compound	space group	case	method	remark	result
(10-10) SrPd3Al2 surface	P6/mmm	terminated by Al over 2 Pd	r²SCAN	-	E_vac − EF 4.25 eV
(311) LiAuSb surface	F-43m	terminated by half a plane of Sb over Au	r²SCAN	-	E_vac − EF 4.23 eV
4H-SiC	-	silicon divacancy	r²SCAN	v_Si–v_Si(0) can rearrange into a lower defect; v_Si–v_Si(-1) can rearrange into a lower defect; the host may rearrange around v_Si–v_Si(-1)	acceptor ionization energy (0/-1) 1.24 eV
CaZnSi2O6 clinopyroxene	-	Si antisite on the Zn site	r2SCAN with HSE06 band edges	further charges may be stable	ZPL position for hole capture by a center of charge 0 4.76 eV; relaxation energy for hole capture in charge state 0 1.71 eV; average phonon energy for hole capture in charge state 0 72 meV; lower bound on the electron–phonon coupling strength (Huang–Rhys S) for hole capture at defect charge 0 23.8; classical barrier ΔEb for non-radiative hole capture in the 0 charge state 1.36 eV; emission peak energy for radiative hole capture in charge state 0 3.05 eV